Simulation summary

DFT (PBEsol) predicts that Al substituting for Ge in Li2MgGeS4 in I-4 (1 in 5) has a net spin moment of the cell of 0.915 μB and a largest spin moment on one atom of 0.076 μB.
DFT (PBEsol) gives monoclinic AgOF(0 1 0) surface in C2/m (thickness t = 7.2 Å) (remark: doubtful: the cell's symmetry or starting geometry may have kept it from a lower structure) a surface energy of 0.20 J/m2.
r2SCAN meta-GGA predicts that La2BiO2 in Fmmm has a theoretical band gap of 0.00 eV.
r2SCAN+rVV10 predicts that a Hf-on-Sc substitution in wolframite-type ScNbO4 in P2/c (on 1 of 4 sublattice sites) has a substitution energy of 1.18 eV.
r2SCAN+rVV10 gives S substituting for O (site 1 of 3) in Rb2NaMnO4 in P21/m (1 in 16) a substitution energy of 2.04 eV.
TASK predicts that a neutral Al interstitial in CaAlAsO in P63mc (32-atom cell) (remark: doubtful: the moment doesn't fit the electron count, so bands are partly filled on this k-mesh) has a net spin moment of the cell of 0.778 μB and a largest spin moment on one atom of 0.047 μB.
HSE06+D3 gives a two-dimensional (2D) nanosheet of trigonal ZrP2O6F2 in P-3m1 (2 monolayers) a theoretical smallest direct gap of 6.131 eV.
PBEsol+DMFT predicts that a neutral Te-on-Mo antisite (site 2 of 3) in Mo6MnTe6 in C2/m (26-atom cell) (remark: not the ground state) has a largest lasting moment of a d shell in the paramagnet of 4.094 μB and a largest instantaneous moment of a d shell of 4.157 μB.
DFT-LDA predicts that a Ge-on-Co substitution in tetragonal CoSn2 in I4/mcm (on 1 of 8 sublattice sites) (remark: doubtful: it includes the strain energy of another functional's geometry) has a substitution energy of 1.69 eV.
rVV10 gives a neutral Te antisite on the Ti site in trigonal TiMoSe3Te in P3m1 (supercell of 24 atoms) a density of states within about 0.4 eV of the Fermi level of 0.337 states/eV per atom.
r2SCAN meta-GGA gives a neutral vacancy on the Cd sublattice (site 1 of 3) in monoclinic Pb4Cd3SnSe8 in Pm (vs. pure elements, 32 atoms/cell) a formation energy of 1.32 eV.
SCAN gives a W-on-Sn substitution in CdI2-type SnSe2 (on 1 of 9 sublattice sites) (remark: doubtful: it includes the strain energy of another functional's geometry) a substitution energy of 1.13 eV.
BEEF-vdW predicts that orthorhombic CaZr2Ir2 in Fmmm has a density of states within about 0.4 eV of the Fermi level of 0.670 states/eV per atom.
HSE06@PBE predicts that monoclinic ordered Si0.5Ge0.5(0 1 0) surface in Cm (hydrogen-terminated film, 7.9 Å thick) has an ionization energy of 4.92 eV.
r2SCAN meta-GGA gives tetragonal Fe5Co4(1 1 0) surface in I4/mmm (thickness t = 11.9 Å) a surface energy of 2.60 J/m2.
HSE06 hybrid DFT gives the (10-10) surface of TaAs in P63/mmc (14.4 Å film) (remark: doubtful: it includes the strain energy of another functional's geometry) a surface energy of 1.74 J/m2.